We ran HSE06 ΔSCF on r²SCAN+rVV10 geometries on a C atom (in C6H19GaN3; bonded to 3 H and N; C-N 1.48 Å; one of 2 alike) of reacted Ga(NMe2)3 (turned into C6H19GaN3 (with H from the slab, on O)) on (101)-oriented α-cristobalite SiO$_2$ with a single-silanol surface concentration of 4.9 × 10¹⁴ cm⁻² (adsorption density 0.61 nm⁻²) (remark: not checked against measurements; other products may be lower) and found that its core-level C 1s binding-energy shift (relative to C bonded to 3 H and N in gaseous Ga(NMe2)3) is 0.88 eV.

When a C atom (in C4H9S; bonded to 2 H and 2 C; the higher in binding energy of 2 such) of reacted BuSH (split into C4H9S (on Mo) and H (on Mo)) on uncovered (110) face of molybdenum (adsorption density 0.89 nm⁻²) is calculated with PBEsol ΔSCF on r²SCAN+rVV10 geometries (remark: not checked against measurements; other products may be lower), the core-level C 1s binding-energy shift (relative to C bonded to 2 H and 2 C in gaseous BuSH, 1.52 and 1.53 Å from its heavy neighbours, after adding the adsorbate-free surface's work function) is -0.96 eV.

We ran r²SCAN ΔSCF on r²SCAN+rVV10 geometries on a C atom (bonded to 3 H and C; one of 2 alike) of intact adsorbed AlMe2(OiPr) on bare C54-TiSi2(001) (coverage 0.64 per nm²) (remark: not checked against measurements; the thin slab distorts; the surface is metastable, as it has a lower form; a bond of the surface opens) and found that its core-level C 1s binding-energy shift (relative to C bonded to 3 H and C in gaseous AlMe2(OiPr), after adding the adsorbate-free surface's work function) is -1.31 eV, its initial-state part of the C 1s shift (relative to C bonded to 3 H and C in gaseous AlMe2(OiPr), after adding the adsorbate-free surface's work function) is 0.47 eV and its final-state (screening) part of the C 1s shift (relative to C bonded to 3 H and C in gaseous AlMe2(OiPr), after adding the adsorbate-free surface's work function) is -1.78 eV.

When a C atom (in C3H7Cl2Si; bonded to 2 H and 2 C) of reacted Si(nPr)Cl3 (split into C3H7Cl2Si (on Ru) and Cl (on Ru)) on uncovered (0001) face of ruthenium (adsorption density 0.99 nm⁻²) is calculated with r²SCAN ΔSCF on r²SCAN+rVV10 geometries (remark: not checked against measurements; other products may be lower), the core-level C 1s binding-energy shift (relative to C bonded to 2 H and 2 C in gaseous Si(nPr)Cl3, after adding the adsorbate-free surface's work function) is -1.46 eV, the initial-state part of the C 1s shift (relative to C bonded to 2 H and 2 C in gaseous Si(nPr)Cl3, after adding the adsorbate-free surface's work function) is 0.37 eV and the final-state (screening) part of the C 1s shift (relative to C bonded to 2 H and 2 C in gaseous Si(nPr)Cl3, after adding the adsorbate-free surface's work function) is -1.83 eV.